Computed values

[hybrid DFT (HSE06)] Rb2LaInO4 (rubidium lanthanum indium oxide) (P2/m, #10), same cell size and shape as Rb2LaYO4 (remark: doubtful): hole mass (harmonic mean over directions) = 1.603 m_e
[rVV10] C28H18P6 (P-1) (remark: doubtful: it relaxed to a cell whose proportions differ from the given one's by over 8%): hole mass (harmonic mean over directions) = 0.499 m_e
[vdW-DF-C09] Hf2Ni3Si4 (hafnium nickel silicide) (P-3m1, #164): density of states within about 0.2 eV of the Fermi level = 0.350 states/eV per atom
[DFT (PBEsol)] Ir-Fe-Cu compound Ir3Fe3Cu2 (Cmmm, #65), (001) biaxial strain, ε = -3.6%: net magnetic moment = 1.09 μB/atom